monoclinic CuFeSe4 (P21/c); r2SCAN; density 6.26 g/cc
cubic SrTiF6 (Fm-3m); r2SCAN; formation enthalpy -3.91 eV/atom